Calculated properties

Task: estimate the PET-MAD-S 1.6 (machine-learned potential) result for orthorhombic Na<sub>4</sub>TlI<sub>5</sub> [Immm, #71].
Answer: enthalpy of formation -1.45 eV per atom

Task: estimate the r²SCAN result for tetragonal CsNaMg<sub>2</sub>Sb<sub>2</sub> [P4mm, #99].
Answer: relative permittivity ε<sub>r</sub> (electronic contribution, averaged over directions) 6.711 and zero-frequency electronic refractive index (directional average) 2.591